DFT results

formula; space group; system; method; remark; result
CuAl2-type Ta2Ni; -; Li substitutional on Ni, 12.5% Li doping; r2SCAN+rVV10; -; density of states within about 0.4 eV of the Fermi level 0.880 states/eV per atom
(11-20)-oriented ordered Cd0.5Zn0.5S0.75Te0.25 surface; R3m; 4.0 Å thick film; GAM; doubtful: it includes the strain energy of another functional's geometry; surface energy 0.09 J/m²
InSiTe3; -; Ge substitutional on In in a sheet, 1 of 6 replaced; r2SCAN; -; "lattice constant a 7.095 Å; height between the outermost atoms 3.796 Å; mean distance from the doped site to its 6 nearest neighbours 2.967 Å; change in area per atom -0.657 %"
TiV2MoN4; P3m1; neutral vanadium vacancy (site 1 of 2), cell size N_atoms = 32; TASK; -; density of states within about 0.4 eV of the Fermi level 0.468 states/eV per atom
Zr2Ti2CrN5; R3m; neutral Zr vacancy (site 2 of 2), 40-atom simulation cell, with respect to the elemental phases; r2SCAN; -; formation energy 2.47 eV
YAuSi; Pnma; neutral H at an interstitial site, cell size N_atoms = 24; PBEsol; -; density of states within about 0.4 eV of the Fermi level 0.410 states/eV per atom
(11-20)-oriented NbAuAl surface; P63/mmc; 6.6 Å thick film; MACE-MPA-0 (machine-learned potential); -; surface energy 1.38 J/m²
(10-10)-oriented Ca3AuSn3Ge2 surface; P-62m; 19.6 Å thick film; r2SCAN; -; density of states within about 0.2 eV of the Fermi level 0.350 states/eV per atom
Mg6Ag5Sn; Immm; Sb substitutional on Sn, 1 of 4 replaced; PBEsol; -; density of states within about 0.4 eV of the Fermi level 0.277 states/eV per atom
Zr6GaBi2; P-62m; (10-10) surface, 6.6 Å film; HSE06; -; calculated band gap 0.00 eV
Sc2BiO; P4/nmm; neutral O self-interstitial, cell size N_atoms = 32; PBEsol; -; density of states within about 0.4 eV of the Fermi level 0.406 states/eV per atom
B11 TiAg; -; Bi substitutional on Ti, 1 of 16 replaced; r2SCAN; -; substitution energy 0.79 eV
(1 1 0)-oriented LaZnAl surface; C2/m; 3.9 Å thick film; HSE06; -; work function 3.25 eV
Ba3RhC3N3; P63/m; -; HSE06; doubtful: it includes the strain energy of another functional's geometry; formation energy -0.67 eV per atom
Fe3Pt2Ni7; P-4m2; Co substitutional on Fe (next to 8 Ni and 4 Pt), 8.33% Co doping; r2SCAN; -; "lattice constant a 3.622 Å; lattice constant c 10.77 Å; change in volume per atom -0.145 %"
BiF2Cl; Cmcm; -; PET-MAD-S 1.6 (machine-learned potential); -; volume 17.3 Å³ per atom